First-principles data

Nd₂Cu₂O₂SeS (No. 99); DFT-r2SCAN; average volume per atom 16.9 Å3/atom
zinc iron tin oxide (ZnFeSnO₄) (No. 91); r2SCAN+U; average volume per atom 11.9 Å3/atom
Co-Pd-Pt compound Co₂Pd₉Pt (No. 123); DFT-r2SCAN; average volume per atom 14.5 Å3/atom
Fe-Pd-Al compound FePd₉Al₂ (No. 123); DFT-r2SCAN; average volume per atom 14.5 Å3/atom
Zr3Ti3CoAs2 (P-62m); DFT-r2SCAN; average volume per atom 17.4 Å3/atom
barium silver gallium germanide (Ba₂Ag₃GaGe₄) (No. 115); DFT-r2SCAN; average volume per atom 23.0 Å3/atom
Li3GaRh2O6 (C2/m); DFT-r2SCAN; average volume per atom 9.2 Å3/atom
Ca3Fe3N5 (P-1); DFT-r2SCAN; average volume per atom 13.3 Å3/atom